First-principles data

| compound | theory | result |
|---|---|---|
| crystal of ZnTe with lithium doping of 10^18.5 per cm³, thermally annealed at 500 °C following 1000 °C growth at anion share 1 under hydrogen at 10^−1 bar | Our DFT code (r2SCAN) | log10 of the hole concentration in cm⁻³ 19.49; log₁₀ of the solute saturation concentration in cm⁻³ 20.75; chemical potential excess over saturation -0.802 eV |
| GaAs grown at 900 °C (anion share 0.5) with Be at a doping level of 10^20.4 cm⁻³ | VASP (PBEsol with hybrid band edges) | log10 of the hole concentration in cm⁻³ 20.17; acceptor energy level 0.0202 eV; log₁₀ of the solute saturation concentration in cm⁻³ 20.20; chemical potential excess over saturation 0.0495 eV |
| GaSb grown at 700 °C (anion share 0.65) with Zn at a doping level of 10^19.4 cm⁻³ | VASP (PBEsol with hybrid band edges) | log10 of the hole concentration in cm⁻³ 19.40; acceptor energy level 0.0107 eV; log₁₀(compensating charge density/cm⁻³) 16.11; chemical potential excess over saturation -0.501 eV |
| WS2, doped with 10^17 cm⁻³ Nb, grown at 900 °C with anion share 0 | Our DFT code (r2SCAN) | log10 of the hole concentration in cm⁻³ 16.80; chemical potential excess over saturation -1.17 eV |
| ZnSe grown at 850 °C (anion share 1) with Li at a doping level of 10^17.7 cm⁻³ | HSE (33% exact exchange) defect energies in mass action | log10 of the hole concentration in cm⁻³ 17.44; log₁₀(compensating charge density/cm⁻³) 16.58 |
| GaAs with 32% AlAs, doped with 10^19.5 cm⁻³ Be, grown at 900 °C with anion share 0.65 | Our DFT code (r2SCAN) | log10 of the hole concentration in cm⁻³ 19.50; log₁₀(compensating charge density/cm⁻³) 14.81; log₁₀ of the solute saturation concentration in cm⁻³ 20.57; chemical potential excess over saturation -0.542 eV |
| solid solution of 10 mol% CdTe in ZnTe, P-doped at a level of 10^17.9 cm⁻³, grown under hydrogen (10^−1 bar, 950 °C, anion share 0.48) and thermally annealed at 400 °C | VASP (PBEsol) | log10 of the hole concentration in cm⁻³ 18.70; acceptor energy level 0.0452 eV; log₁₀(compensating charge density/cm⁻³) 13.47; chemical potential excess over saturation -0.814 eV |
| 4H-SiC:Al ([Al] = 10^20.55 cm⁻³, growth temperature 1900 °C, anion share 1) | VASP (PBEsol with hybrid band edges) | log10 of the hole concentration in cm⁻³ 18.05; log₁₀(compensating charge density/cm⁻³) 19; chemical potential excess over saturation 0.404 eV |
| 520 °C-grown CdTe + 20% ZnTe alloy (anion share 0.2, As dopant at 10^17.6 atoms/cm³) | Our DFT code (r2SCAN) | log10 of the hole concentration in cm⁻³ 17.50; chemical potential excess over saturation -0.545 eV |
| GaAs with 35% AlAs, doped with 10^16.4 cm⁻³ Zn, grown at 675 °C with anion share 1 and 10^−1 bar of hydrogen, annealed at 400 °C | Our DFT code (r2SCAN) | log10 of the hole concentration in cm⁻³ 16.35; acceptor energy level 0.0438 eV; chemical potential excess over saturation -1.03 eV |
| MoTe2, doped with 10^20.32 cm⁻³ Nb, grown at 800 °C with anion share 0.5 | Our DFT code (r2SCAN) | log10 of the hole concentration in cm⁻³ 20.32; acceptor energy level 0.0649 eV; log₁₀ of the solute saturation concentration in cm⁻³ 21.07; chemical potential excess over saturation -0.342 eV |
| solid solution of 50 mol% GaP in GaAs, Zn-doped at a level of 10^18.25 cm⁻³, grown under hydrogen (10^−1 bar, 600 °C, anion share 0.57) and thermally annealed at 550 °C | Our DFT code (r2SCAN) | log10 of the hole concentration in cm⁻³ 18.14; log₁₀ of the solute saturation concentration in cm⁻³ 20.07; chemical potential excess over saturation -0.660 eV |